BaCu2GeS4 in P3_121, trigonal was studied in r2SCAN meta-GGA, where its static permittivity equals 10.4.

Within r2SCAN meta-GGA, CaRuO3 in Pnma is found to have a mean linear thermal expansion (1000 K) of 10.9 ppm/K.

YScO2Te in P21/m (at 600 K) was studied in r2SCAN meta-GGA, where its cubic forces at classical thermal displacements percent of harmonic equals 20, its four phonon percent of heat carrying phonons scattering equals 11 and its tunnelling percent of conductivity equals 9.

Within r2SCAN meta-GGA, Ca4As2S in I-42d (remark: signs depend on the cell's orientation) is found to have an electrons' part of the Pockels coefficient (r63) of -0.31 pm/V and an electrons' part of the Pockels coefficient (r41) of -0.30 pm/V.

barium squarate (BaC4O4) in I4/mcm, tetragonal was studied in r2SCAN meta-GGA, where its mean on site force constant (Ba) equals 94 N/m, its mean on site force constant (C) equals 779 N/m and its mean on site force constant (O) equals 381 N/m.

When Ho2CdS4 (Fd-3m) is measured, the density is 5.28 g/cm³ (spinel, experimental). Within r2SCAN+rVV10, spinel Ho2CdS4 (remark: 4f levels left out) is found to have an energy above hull of 4 meV/atom and a density of 5.47 g/cm³.

Within HSE06 hybrid DFT, the Ba 3d5/2 level in CBTS (BaCu2SnS4) in P3_121, trigonal is found to have a binding energy from the valence band top of 775.41 eV.

Within HSE06 + spin-orbit coupling, AgGaTeS in Cc, monoclinic is found to have a undoped conductivity over relaxation time (900 K) of 0.00021 ×10¹⁸ per Ω m s.